optB86b-vdW on r2SCAN geometries predicts that substitutional Pt on the Si site in ZrSi2 (zirconium disilicide) (Cmcm) (most favorable crystallographically distinct site, rich conditions limited only by the pure elements or spontaneous vacancies, no other intermetallics or compounds included) (remark: not checked against measurements) has a solution energy of Pt under Zr-rich conditions, relative to bulk Pt of -1.91 eV and a solution energy of Pt under Si-rich conditions, relative to bulk Pt of -0.91 eV.
RPBE on rescaled r2SCAN geometries gives the bound vacancy–argon pair in Pd (palladium) (Fm-3m) (Ar coordinated by 12 Pd, vacancy formation energy included, referenced to Ar gas) (remark: not checked against measurements; run without spin, though r2SCAN would give the crystal moments) a solution energy E_sol excluding zero-point energy of 4.77 eV and a solution energy E_sol with r²SCAN ZPE of 4.80 eV.